{"formula": "barium hafnium sulfide", "sg": "Pm3̄m", "xc": "r²SCAN+rVV10", "dE_g/dP [meV/GPa]": -20.9, "calculated change in band gap per unit volumetric strain [eV]": 1.75, "calculated direct-gap volume deformation potential a_V [eV]": 2.52, "bulk modulus (K) [GPa]": 83.8}
{"formula": "Fe₅Co₂", "sg": "P1̄", "xc": "r2SCAN meta-GGA", "Fe 3d PDOS at E_F (states/eV/Fe atom)": 0.31, "Co 3d PDOS at E_F (states/eV/Co atom)": 0.25}
{"formula": "La₃NbO₄Se₂F₂", "sg": "Pnma", "xc": "r2SCAN meta-GGA", "mean Bader charge on lanthanum atoms [e]": 2.13, "mean Bader charge on niobium atoms [e]": 2.77, "mean Bader charge on oxygen atoms [e]": -1.26, "mean Bader charge on selenium atoms [e]": -1.24, "mean Bader charge on fluorine atoms [e]": -0.82}
{"formula": "BaSb₂Se₄", "sg": "Cmcm", "xc": "r²SCAN+rVV10", "electron effective mass for density of states calculations [m₀]": 0.31, "conduction band effective density of states N_c at 300 K [cm⁻³]": 4.4e+18, "energy separation to the next conduction band [eV]": 0.09, "effective mass of holes [m₀]": 0.53, "DOS effective mass m*_DOS (holes) [m₀]": 0.97, "valence-band effective DOS at 300 K [cm⁻³]": 2.4e+19}